First-principles data

film of NdB$_6$(111) on Si$_2$N$_2$O(010)
functional: r²SCAN+rVV10 with HSE06 band edges
remark: this method failed a lab check: a barrier's change between two metals on one substrate; 4f levels left out
n-type Schottky barrier: 4.32 eV
p-type Schottky barrier: 2.33 eV

film of TiIr$_3$(111) on SiC$_2$N$_4$(111)
functional: r²SCAN+rVV10 with HSE06 band edges
remark: this method failed a lab check: a barrier's change between two metals on one substrate
n-type Schottky barrier: 2.70 eV
p-type Schottky barrier: 2.86 eV

Pt$_3$In on InGaAs$_2$(001)
functional: r²SCAN with HSE06 band edges
remark: this method failed its lab check
n-type Schottky barrier: 0.10 eV
p-type Schottky barrier: 0.42 eV

film of Pd$_2$B(101) on CuAlS$_2$(101)
functional: r²SCAN+rVV10 with HSE06 band edges
remark: this method failed a lab check: a barrier's change between two metals on one substrate
n-type Schottky barrier: 2.05 eV
p-type Schottky barrier: 1.09 eV

single-layer MoS$_2$ contacted by Os(0001)
functional: r²SCAN+rVV10 with HSE06 band edges
remark: this method failed a lab check: a barrier's change between two contacts, against spectra
n-type Schottky barrier: 0.631 eV
p-type Schottky barrier: 1.446 eV

film of Cs(111) on SrZnO$_2$(001)
functional: r²SCAN+rVV10 with HSE06 band edges
remark: this method failed a lab check: a barrier's change between two metals on one substrate
n-type Schottky barrier: 0.24 eV
p-type Schottky barrier: 3.62 eV

Sb(0001)/La$_2$SiO$_5$(100)
functional: r²SCAN+rVV10 with HSE06 band edges
n-type Schottky barrier: 3.61 eV

NbO on Si(110)
functional: r²SCAN with HSE06 band edges
remark: this method failed its lab check
n-type Schottky barrier: 0.80 eV
p-type Schottky barrier: 0.32 eV

Zr$_2$Cu on GaN(0001)
functional: r²SCAN with HSE06 band edges
remark: this method failed its lab check
n-type Schottky barrier: 1.24 eV
p-type Schottky barrier: 1.91 eV

Mg(0001)/zinc blende-type BN(110)
functional: r²SCAN+rVV10 with HSE06 band edges
n-type Schottky barrier: 2.41 eV

C2/m NbAs2(001) on P3121 Te(10-10)
functional: r²SCAN+rVV10 with HSE06 band edges
remark: this method failed a lab check: a barrier's change between two metals on one substrate
n-type Schottky barrier: 0.24 eV
p-type Schottky barrier: 0.17 eV

film of Hf$_3$Te$_2$(001) on La$_3$TaO$_7$(001)
functional: r²SCAN+rVV10 with HSE06 band edges
remark: this method failed a lab check: a barrier's change between two metals on one substrate
n-type Schottky barrier: 3.76 eV
p-type Schottky barrier: 1.17 eV

film of AlB2-type YSi$_2$(10-10) on La$_2$O$_2$Se(01-11)
functional: r²SCAN+rVV10 with HSE06 band edges
remark: this method failed a lab check: a barrier's change between two metals on one substrate
n-type Schottky barrier: 1.16 eV
p-type Schottky barrier: 2.10 eV

interfacial Zn occupying the Ga site in the TiN(111)/GaN(10-10) junction, sheet concentration of 3.03×10¹⁴ atoms/cm²
functional: r2SCAN
remark: a lone dopant may differ; an idealized interface; this method failed its lab check on Si and Ge
n-type SBH: 1.31 eV
Schottky barrier height for holes: 1.04 eV

ScB2 on α-Ga2O3(11-20)
functional: r²SCAN with HSE06 band edges
remark: this method failed its lab check
n-type Schottky barrier: 0.39 eV
p-type Schottky barrier: 4.24 eV

TiAl(101)/K-terminated KMgF$_3$(001)
functional: r²SCAN+rVV10 with HSE06 band edges
remark: the interface didn't stay intact
n-type Schottky barrier: 3.00 eV

substitutional Ge on the Si site at the Er$_3$Si$_5$(11-21)/Si(001) interface, sheet concentration of 1.69×10¹⁴ atoms/cm²
functional: HSE06
remark: an idealized interface; the same calculation in r2SCAN failed its lab check
n-type SBH: 0.77 eV
Schottky barrier height for holes: 0.38 eV

ScIr on 6H-SiC(0001)
functional: r²SCAN with HSE06 band edges
remark: this method failed its lab check
n-type Schottky barrier: 0.86 eV
p-type Schottky barrier: 2.05 eV

film of MoSi$_2$(110) on InSe(0001) (P-6m2)
functional: r²SCAN+rVV10 with HSE06 band edges
remark: this method failed a lab check: a barrier's change between two metals on one substrate
n-type Schottky barrier: -0.13 eV
p-type Schottky barrier: 1.23 eV

W on Ge(001)
functional: r²SCAN with HSE06 band edges
n-type Schottky barrier: 0.66 eV
p-type Schottky barrier: -0.01 eV
observed: W on Ge: Schottky barrier for electrons 0.48 eV (300 K, n-type; average where reported values spread)

monolayer Sb2Te3 on Ag(111)
functional: r²SCAN+rVV10 with HSE06 band edges
remark: this method failed a lab check: a barrier's change between two contacts, against spectra
n-type Schottky barrier: -0.287 eV
p-type Schottky barrier: 1.021 eV

single-layer GaSe contacted by IrO$_2$(110)
functional: r²SCAN+rVV10 with HSE06 band edges
remark: this method failed a lab check: a barrier's change between two contacts, against spectra
n-type Schottky barrier: 2.317 eV
p-type Schottky barrier: 0.671 eV

Ir(111)/YF$_3$(010)
functional: r²SCAN+rVV10 with HSE06 band edges
n-type Schottky barrier: 4.83 eV

TiAl on AlGaN2(10-10)
functional: r²SCAN with HSE06 band edges
remark: this method failed its lab check
n-type Schottky barrier: 1.40 eV
p-type Schottky barrier: 2.78 eV